## bare RuAl (110) substrate, surface Al atom (bonded to 6 Ru and 2 Al, and to O of the adsorbate; level with the adsorbate-free surface's top heavy atom; one of 2 alike) beside reacted RuO4 (split into O2Ru (on Al and Ru) and 2 × O (on Al and Ru)), surface coverage 1.00 nm⁻²
r2SCAN+rVV10 results
remark: other products may be lower
shortest Al-Ru bond distance: 2.45 Å
max. Al-Ru bond distance: 2.80 Å
shortest Al-Al bond distance: 2.91 Å
d_max(Al–Al): 2.93 Å
Al–O bond length to the adsorbate: 1.78 Å